Simulation summary

[r2SCAN] Re7B3 [P63mc, #186]: shear modulus μ = 152 GPa, modulus of elasticity in tension = 404 GPa
[r2SCAN+rVV10] U2NaBr6 [P-3, #147]: shear modulus μ = 16 GPa, modulus of elasticity in tension = 42 GPa
[r2SCAN+rVV10] K6Mg5C8O24 [R-3m, #166]: shear modulus μ = 25 GPa, modulus of elasticity in tension = 67 GPa
[r2SCAN+rVV10] Tl2HfF6 [Fm-3m]: shear modulus μ = 6 GPa, modulus of elasticity in tension = 17 GPa